Crystal, System, Method, Result
gas-phase reaction Ru(C2H5)Cp(CO)2 + Si(O)(OSiH3)2 → Ru(OSi(OSiH3)2(CH2CH3))Cp(CO)2, "second reactant: a molecular model of a silanone, which is an Si=O; surface modeled: silica", ωB97X-D3(BJ), "Ru-C distance (broken bond, in the product) 4.82 Å; Ru-C Mayer bond order (broken bond, in the product) 0.00; Ru-O distance (new bond in the product) 2.05 Å; Ru-O Mayer bond order (new bond in the product) 0.63; Si-C distance (new bond in the product) 1.86 Å; Si-C Mayer bond order (new bond in the product) 1.14"
transition state of the gas-phase silylation Ru(C2H5)Cp(CO)2 + SiH2Cl2 → Ru(SiHCl2)Cp(CO)2 + C2H6, singlet PES, ωB97X-D3(BJ), Ru-C distance (breaking bond) 2.18 Å; Ru-C Mayer bond order (breaking bond) 0.85; H-Si distance (breaking bond) 1.79 Å; H-Si Mayer bond order (breaking bond) 0.32; Ru-Si distance (forming bond) 2.35 Å; Ru-Si Mayer bond order (forming bond) 0.78